Computed values

According to LDA, BaZrO<sub>3</sub> with the perovskite structure (monodomain epitaxial (111) film, misfit strain +2%, R-3c symmetry, a ≤ b ≤ c in pseudocubic notation, at 0 K and constant strain) (remark: not checked against measurements) has a permittivity between fields of ±1 MV/cm (normal to the film) of 53.8, a polarization induced by 1 MV/cm (normal to the film) of 4.68 μC/cm² and an energy density stored at 1 MV/cm (normal to the film) of 2.30 J/cm³.
At the PBEsol level, rutile TiO2 with 1 Hf for Ti in 8 formula units ((110) film clamped to the lattice of RuO2, space group P1, the ideal rutile cell's axes a ≤ b, single domain at 0 K and fixed strain) (remark: the same calculation in r2SCAN+rVV10 missed its lab check; functionals disagree on how polar it is; for one orientation of the dopants; seems to include a switch that may be irreversible; the cell is polar, so this may be a frozen ferroelectric's response; undoped rutile TiO2 comes out much too soft) shows a permittivity between fields of ±1 MV/cm (normal to the film) of 336, a polarization induced by 1 MV/cm (normal to the film, in the stiffer sense) of 24.79 μC/cm² and an energy density stored at 1 MV/cm (normal to the film, in the stiffer sense) of 7.74 J/cm³.
At the r2SCAN+rVV10 with PBEsol's Born charges and ε∞ level, anatase-phase TiO<sub>2</sub> with 1 Ba substituted for Ti and 2 H inserted interstitially in a cell of 16 formula units (minimum-energy configuration among those examined, no residual stress, sp. gr. C2, anatase parent-cell axes (a ≤ b), monodomain at constant strain and 0 K) (remark: this method missed its lab check) shows a permittivity between fields of ±1 MV/cm (along b) of 41.7, a polarization induced by 1 MV/cm (along b, in the stiffer sense) of 3.60 μC/cm², an energy density stored at 1 MV/cm (along b, in the stiffer sense) of 1.80 J/cm³, a polarization induced by 1 MV/cm (along b, in the softer sense) of 3.61 μC/cm² and an energy density stored at 1 MV/cm (along b, in the softer sense) of 1.80 J/cm³.
At the LDA level, NaCl-type MgO with 4 Be substituted for Mg per 16 formula units (one quasi-random cell, (001) film at +1% biaxial strain, space group P1, pseudocubic axes a ≤ b, single domain at 0 K and fixed strain) (remark: not checked against measurements; r2SCAN+rVV10 misses the rise in permittivity seen in real (Be,Mg)O films) shows a permittivity between fields of ±1 MV/cm (normal to the film) of 9.37, a polarization induced by 1 MV/cm (normal to the film) of 0.74 μC/cm² and an energy density stored at 1 MV/cm (normal to the film) of 0.37 J/cm³.